crystal & space group & method & shear modulus (Hill average) [GPa] & Young's modulus (Hill average) [GPa] & highest zone-centre vibration of the computed cell [cm⁻¹] & Poisson's ratio (Hill average) & longitudinal speed of sound in a polycrystal [km/s] & transverse speed of sound in a polycrystal [km/s] \\
\hline
monoclinic SrYO$_4$ & C2/m & SevenNet-l3i5 (machine-learned potential) & 27.54 & 72.74 & 1051 & 0.321 & 4.900 & 2.518 \\